DFT results

Q: What does GGA-PBEsol give for Se substituting for Cl (4-fold site) in KMgCl3 [P4/mbm] (1 in 24)?
A: The net spin moment of the cell is 1 μB and the largest spin moment on one atom is 0.578 μB.

Task: estimate the HSE06 hybrid DFT result for Zr_Ta (site 3 of 3) in tantalum titanium vanadium carbide (Ta3TiVC5) [R3m] (1 out of 12) (remark: doubtful: the cells may differ in a second way, such as a distortion that only some of them made, so their differences needn't come from the stated change).
Answer: substitution energy -0.56 eV

Task: estimate the HSE06 hybrid DFT result for the Ta-W-Mo compound Ta4W4Mo3 [C2/m].
Answer: calculated band gap 0.00 eV

Task: estimate the GGA-PBEsol result for Fe6BSi2 [P-62m].
Answer: bulk modulus 222 GPa

Q: What does r2SCAN meta-GGA give for V_Ga (q = 0) in titanium niobium gallium carbide (TiNbGaC) [P-3m1] (supercell size: 32 atoms, reference: pure elements)?
A: The defect formation energy is 2.85 eV.

Q: What does EAM (force field) give for the (100) face of Au-Cu compound Au2Cu [Pnma] (8.3 Å thin film)?
A: The surface energy is 1.57 J/m2.

Task: estimate the HSE06 hybrid DFT result for the (010) face of magnesium beryllium selenide (MgBeSe2) [Cm] (5.8 Å thin film).
Answer: surface energy 0.45 J/m2

Q: What does PET-MAD-S 1.6 (machine-learned potential) give for C_Ge (site 3 of 5) in SnGe5Si8 [Imm2] (1 out of 10)?
A: The substitution energy is 1.84 eV.